polar o-phase (Pca21) ZrO$_2$(001) capacitor with SrO-terminated SrVO$_3$(001) top and bottom electrodes shorted together, 8 cation planes thick, cubic perovskite SrVO3 strained to fit the film, abrupt single-domain model, polarization counted from cubic fluorite, at the interface that the polarization points toward by r²SCAN+rVV10 (remark: not checked against measurements; the electrode is strained by up to 6.3%) => interfacial Zr–O contact density (Zr in the film, O in the electrode) 7.5 per nm², smallest interatomic separation between film-side Zr and electrode-side O 2.06 Å, mean interfacial bond length between film Zr and electrode O 2.06 Å, interfacial O–Sr contact density (O in the film, Sr in the electrode) 7.5 per nm², smallest interatomic separation between film-side O and electrode-side Sr 2.46 Å, mean interfacial bond length between film O and electrode Sr 2.46 Å
polar o-phase (Pca21) ZrO$_2$(001) capacitor with LaO-terminated LaNiO$_3$(001) top and bottom electrodes shorted together, 8 cation planes thick, cubic perovskite LaNiO3 strained to fit the film, abrupt single-domain model, polarization counted from cubic fluorite, at the interface that the polarization points toward by r²SCAN+rVV10 (remark: not checked against measurements; the electrode is strained by up to 5.7%; an electrode reconstructed) => interfacial Zr–O contact density (Zr in the film, O in the electrode) 15.0 per nm², smallest interatomic separation between film-side Zr and electrode-side O 2.11 Å, mean interfacial bond length between film Zr and electrode O 2.14 Å, interfacial O–La contact density (O in the film, La in the electrode) 15.0 per nm², smallest interatomic separation between film-side O and electrode-side La 2.45 Å, mean interfacial bond length between film O and electrode La 2.48 Å